Simulation summary

compound & system & functional & remark & result \\
\hline
amorphous InGaZnO₄ & O atom (bonded to 1 In and 2 Ga at 1.85 to 2.10 Å) (the lower in coupling of 2 such), pristine, quenched model 2 & r²SCAN with semicore states & such values missed their lab check; a learned potential made the glass & quadrupole coupling C_Q of ¹⁷O 5.13 MHz \\
amorphous In-Ga-Zn-O (In:Ga:Zn = 3:1:2) & O atom (bonded to 1 In and 3 Zn; 2.90 Å from the defect) at interstitial H (charge -1; as H on metal; nearest metals In at 1.8 Å, Ga at 2.2 Å, Zn at 2.3 Å, In at 3.1 Å and In at 3.3 Å) & DFT (r2SCAN) & such values missed their lab check; a learned potential made the glass; usually not the lowest form at this charge & quadrupole coupling C_Q of ¹⁷O -2.68 MHz; field-gradient asymmetry η 0.41 \\
amorphous In-Ga-Zn-O (In:Ga:Zn = 2:1:1) & O atom (bonded to 3 In and 1 Ga at 1.97 to 2.22 Å), pristine, quenched model 6 & r²SCAN with semicore states & such values missed their lab check; a learned potential made the glass & quadrupole coupling C_Q of ¹⁷O 3.52 MHz \\
amorphous In-Ga-Zn oxide (In:Ga:Zn = 5:1:6) & O atom (neighbours Ga at 1.85 Å (which has 4 O), Zn at 2.03 Å (4 O), In at 2.12 Å (5 O); 3.22 Å from the defect) at an O vacancy (charge 0; the missing O was bonded to 3 In; nearest metals In at 1.3 Å, In at 2.2 Å, In at 3.0 Å, Zn at 3.3 Å and In at 3.3 Å) & HSE06 on r²SCAN geometries & such values missed their lab check; a learned potential made the glass; includes a lasting rearrangement of the glass & quadrupole coupling C_Q of ¹⁷O 5.81 MHz; field-gradient asymmetry η 0.13 \\
amorphous In-Ga-Zn-O (In:Ga:Zn = 1:2:1) & O atom (bonded to 1 In and 2 Ga; 3.47 Å from the defect) at an O vacancy (charge +2; the missing O was bonded to 1 In, 1 Ga and 1 Zn; nearest metals Zn at 2.1 Å, Ga at 2.7 Å, In at 2.9 Å, Zn at 3.4 Å and Ga at 3.5 Å) & LAK on r²SCAN geometries & such values missed their lab check; a learned potential made the glass; includes a lasting rearrangement of the glass & quadrupole coupling C_Q of ¹⁷O 5.82 MHz \\
amorphous In-Ga-Zn oxide (In:Ga:Zn = 2:2:1) & O atom (bonded to 2 In, 1 Ga and 1 Zn; 3.63 Å from the defect) at interstitial H (charge -1; as H on metal; nearest metals Zn at 1.9 Å, In at 1.9 Å, In at 2.1 Å, In at 3.2 Å and In at 3.3 Å) & HSE06 on r²SCAN geometries & such values missed their lab check; a learned potential made the glass; usually not the lowest form at this charge & quadrupole coupling C_Q of ¹⁷O -0.90 MHz \\
amorphous In-Ga-Zn oxide (In:Ga:Zn = 10:1:1) & O atom (bonded to 3 In and 1 Ga; 2.65 Å from the defect) at an O vacancy (charge +2; the missing O was bonded to 3 In; nearest metals In at 2.4 Å, In at 2.6 Å, In at 2.9 Å, In at 2.9 Å and Zn at 3.2 Å) & HSE06 on r²SCAN geometries & such values missed their lab check; a learned potential made the glass & quadrupole coupling C_Q of ¹⁷O 3.73 MHz \\
amorphous In-Zn oxide (In:Zn = 1:1) & O atom (bonded to 2 In and 2 Zn at 1.97 to 2.09 Å), defect-free, quenched sample 2 & DFT (r2SCAN) & such values missed their lab check; a learned potential made the glass & quadrupole coupling C_Q of ¹⁷O -1.23 MHz; field-gradient asymmetry η 0.45 \\
amorphous In₂O₃ & O atom (bonded to 4 In; 3.23 Å from the defect) at an O vacancy holding two H (charge 0; as two H on metals; the missing O was bonded to 4 In; nearest metals In at 2.0 Å, In at 2.1 Å, In at 2.9 Å, In at 3.2 Å and In at 3.6 Å) & HSE06 on r²SCAN geometries & such values missed their lab check; a learned potential made the glass; the structure isn't a minimum in HSE06 & quadrupole coupling C_Q of ¹⁷O 2.41 MHz \\
amorphous InGaO_x (In/Ga = 3/1) & O atom (bonded to 3 In and 1 Ga; 2.79 Å from the defect) at an O vacancy holding one H (charge +1; as H on metal; the missing O was bonded to 4 In; nearest metals In at 2.1 Å, In at 2.2 Å, In at 2.3 Å, In at 3.0 Å and Ga at 3.3 Å) & HSE06 on r²SCAN geometries & such values missed their lab check; a learned potential made the glass & quadrupole coupling C_Q of ¹⁷O 3.25 MHz \\
amorphous In-Ga-Zn-O (In:Ga:Zn = 4:2:3) & O atom (bonded to 3 In and 1 Zn; 3.89 Å from the defect) at an O vacancy holding one H (charge +1; as H on metal; the missing O was bonded to 3 In and 1 Zn; nearest metals In at 2.1 Å, In at 2.3 Å, Zn at 2.4 Å, In at 2.7 Å and Zn at 3.1 Å) & LAK on r²SCAN geometries & such values missed their lab check; a learned potential made the glass & quadrupole coupling C_Q of ¹⁷O -1.13 MHz \\
amorphous Ga₂O₃ & O atom (bonded to 3 Ga; 3.83 Å from the defect) at interstitial H (charge +1; as a hydroxyl; nearest metals Ga at 2.3 Å, Ga at 2.4 Å, Ga at 2.4 Å, Ga at 2.8 Å and Ga at 3.0 Å) & LAK on r²SCAN geometries & such values missed their lab check; a learned potential made the glass & quadrupole coupling C_Q of ¹⁷O 4.94 MHz \\
amorphous InGaO_x (In/Ga = 1/5) & O atom (bonded to 1 In and 2 Ga; to 1 In and 3 Ga without the defect; 2.78 Å from the defect) at an O vacancy (charge 0; the missing O was bonded to 2 In and 2 Ga; nearest metals In at 2.0 Å, In at 2.0 Å, Ga at 2.1 Å, Ga at 2.5 Å and Ga at 3.1 Å) & LAK on r²SCAN geometries & such values missed their lab check; a learned potential made the glass & quadrupole coupling C_Q of ¹⁷O 3.83 MHz \\
amorphous In-Ga-Zn-O (In:Ga:Zn = 1:1:4) & O atom (bonded to 2 In and 2 Zn; 2.65 Å from the defect) at an O vacancy holding two H (charge 0; as two H on metals; the missing O was bonded to 4 Zn; nearest metals Zn at 1.9 Å, Zn at 2.0 Å, Zn at 2.1 Å, Zn at 2.1 Å and Zn at 3.7 Å) & DFT (r2SCAN) & such values missed their lab check; a learned potential made the glass; includes a lasting rearrangement of the glass & quadrupole coupling C_Q of ¹⁷O -2.43 MHz; field-gradient asymmetry η 0.69 \\
amorphous In-Ga-Zn-O (In:Ga:Zn = 4:1:1) & O atom (bonded to 3 In and 1 Zn; 3.18 Å from the defect) at an O vacancy holding one H (charge +1; as H on metal; the missing O was bonded to 4 In; nearest metals In at 2.0 Å, In at 2.3 Å, In at 2.6 Å, In at 2.6 Å and In at 3.5 Å) & HSE06 on r²SCAN geometries & such values missed their lab check; a learned potential made the glass & quadrupole coupling C_Q of ¹⁷O 1.86 MHz \\
amorphous GaZnO_x (Ga/Zn = 5/1) & O atom (bonded to 2 Ga and 1 Zn at 1.80 to 2.11 Å), pristine, quenched model 2 & HSE06 on r²SCAN geometries & such values missed their lab check; a learned potential made the glass & quadrupole coupling C_Q of ¹⁷O -4.42 MHz \\